First-principles data

With one-shot HSE06 on r²SCAN+rVV10 orbitals and geometries, we obtain for a free-standing (100) film of 8 cation layers cut from anatase (I41/amd) TiO2 (at +2% biaxial strain, bare) (remark: not checked against measurements; the k-mesh can miss a band edge) an E_vac − E_VBM averaged over both surfaces of 8.09 eV.
Calculations on a substrate-free HfO2 film 5 cation layers thick, cut parallel to the (101) plane of the tetragonal P42/nmc crystal (bare slab, lateral cell dimensions optimized, areas based on the original cut, indices in the 3.6 × 3.6 × 5.2 Å basis) with r²SCAN+rVV10 (remark: not checked against measurements; the film left that phase as it relaxed, and what it became depends on the search; the k-mesh can miss a band edge) yield an E_vac − E_VBM averaged over both surfaces of 7.17 eV, a mean electron affinity of the two faces of 2.33 eV and a computed VBM–CBM gap (counting any surface states) of 4.85 eV.
Calculations on a free-standing (111) film of 8 cation layers cut from polar orthorhombic (Pca21) Hf0.5Zr0.5O2 (polar axis c, Hf and Zr in alternate planes, with 1 × (F⁻ added on the positive face and O replaced by F on the negative face) per 45 Å² cell) with r²SCAN+rVV10 (remark: the same calculation in HSE06 missed its lab check; the k-mesh can miss a band edge) yield a bulk-based ionization potential (IP) of the positive polar face of 7.77 eV and a bulk-based ionization potential (IP) of the negative polar face of 7.06 eV.
Calculations on a Pca2_1 ZrO2 (100) slab in vacuum (6 cation layers) (c-axis polarization, 1 H2O added to each side of the slab, in-plane cell area 26 Å²) with HSE06 on r²SCAN+rVV10 geometries (remark: not checked against measurements; sensitive to the arrangement of H; the k-mesh can miss a band edge) yield an E_vac − E_VBM averaged over both surfaces of 7.90 eV, a mean electron affinity of the two faces of 2.32 eV and a computed VBM–CBM gap (counting any surface states) of 5.58 eV.
With r²SCAN+rVV10, we obtain for an unsupported 6-cation-layer slab model of the rutile (P42/mnm) SnO2 (100) surface (2×1 supercell, 1 NH3 adsorbed on each surface per 30 Å² cell) (remark: not checked against measurements; sensitive to the arrangement of H; the k-mesh can miss a band edge) an E_vac − E_VBM averaged over both surfaces of 6.36 eV, a mean electron affinity of the two faces of 4.20 eV and a computed VBM–CBM gap (counting any surface states) of 2.16 eV.
Calculations on a free-standing (100) film of 6 cation layers cut from polar orthorhombic (Pca21) HfO2 (polar axis c, 1×2 cell, bare, doped with 2 La for Hf and 1 O vacancy per 51 Å² cell, dopants in the outermost cation layer) with one-shot HSE06 on r²SCAN+rVV10 orbitals and geometries (remark: not checked against measurements; the doped film is only metastable; the k-mesh can miss a band edge) yield an ionization energy of the surface near the dopants of 6.34 eV, an energy from the valence band maximum to the vacuum level at the far face of 8.45 eV, a dopant-side electron affinity of 1.62 eV, an electron affinity Eea of the film face away from the dopants of 3.73 eV and a computed VBM–CBM gap (counting any surface states) of 4.72 eV.
Calculations on a β-Ga2O3 film (C2/m phase, (-201) orientation, free-standing, 6 cation layers) (indexed on a 12.2 × 3.0 × 5.8 Å cell, 2×1 cell, with 1 × (3 O replaced by 2 N) on each face per 45 Å² cell) with r²SCAN+rVV10 (remark: not checked against measurements; the k-mesh can miss a band edge) yield an E_vac − E_VBM averaged over both surfaces of 6.92 eV, a mean electron affinity of the two faces of 4.56 eV and a computed VBM–CBM gap (counting any surface states) of 2.35 eV.
Calculations on a free-standing (110) film of 10 cation layers cut from rock salt (Fm-3m) ZnO (bare) with r²SCAN+rVV10 (remark: not checked against measurements; the k-mesh can miss a band edge) yield an E_vac − E_VBM averaged over both surfaces of 5.30 eV, a mean electron affinity of the two faces of 4.73 eV and a computed VBM–CBM gap (counting any surface states) of 0.57 eV.
With one-shot HSE06 on r²SCAN+rVV10 orbitals and geometries, we obtain for a free-standing (0001) film of 5 cation layers cut from layered hexagonal (P63/mmc) AlN (indexing cell: 3.3 × 3.3 × 4.1 Å, adsorbates: none) (remark: not checked against measurements; the k-mesh can miss a band edge) an E_vac − E_VBM averaged over both surfaces of 6.30 eV, a mean electron affinity of the two faces of 1.54 eV and a computed VBM–CBM gap (counting any surface states) of 4.77 eV.